PBEsol on r2SCAN+rVV10 geometries run on rutile TiO2 codoped with 2 Ta_Ti and 2 N_O per 8 f.u., most stable of the configurations tested, unstressed P1 structure, axes as in ideal rutile with a ≤ b (remark: not checked against measurements) finished: mean Born effective charge Z*aa of N = -3.94 e, mean Born effective charge Z*bb of N = -3.77 e, mean N Born charge Z* parallel to the c axis = -4.69 e, mean Born effective charge Z*aa of O = -3.06 e, mean Born effective charge Z*bb of O = -3.10 e, mean O Born charge Z* parallel to the c axis = -3.72 e
PBEsol on r2SCAN+rVV10 geometries run on perovskite SrHfO3:La,N (1 La_Sr + 1 N_O per 8 f.u.), cell relaxed to zero stress, most favorable configuration found, in space group Pm, pseudocubic coordinate system with a ≤ b ≤ c (remark: not checked against measurements) finished: mean Born effective charge Z*aa of N = -2.50 e, mean Born effective charge Z*bb of N = -2.85 e, mean N Born charge Z* parallel to the c axis = -5.00 e